| compound | space group | case | functional | result |
|---|---|---|---|---|
| MgHgZn2Se4 | I-42m | - | PBE0 | theoretical VBM–CBM gap 2.52 eV |
| uranyl metaborate | #5 | 2D sheet, 1L nanosheet | LDA+U+SOC | theoretical Eg (direct) 3.583 eV |
| (010)-oriented PbSn2Te3 surface | #71 | 6.3 Å thick film | r²SCAN | surface energy per unit area 0.14 J/m² |
| Ti5Se4 | #87 | Ir_Ti (12-fold site), 1 of 15 replaced | r²SCAN | substitution energy 0.76 eV |